Simulation summary

- LuFe2O4 (C2/m): r2SCAN+U bulk/shear modulus ratio 2.66, longitudinal wave speed cL 6.10 km s⁻¹, speed of sound (transverse waves) 3.05 km s⁻¹, average speed of sound 3.43 km s⁻¹, Debye temperature θD 442 K, minimum lattice thermal conductivity 1.3 W/m·K
- Y3MgIn2 (P4/mmm): r²SCAN (remark: metallic, and in good metals electrons carry most of the heat) bulk/shear modulus ratio 1.88, longitudinal wave speed cL 4.23 km s⁻¹, speed of sound (transverse waves) 2.36 km s⁻¹, average speed of sound 2.63 km s⁻¹, Debye temperature θD 262 K, minimum lattice thermal conductivity 0.56 W/m·K